{"compound": "NbWCr2N2", "space_group": "P4/nmm, No. 129", "method": "LDA", "theoretical Eg [eV]": 0.0}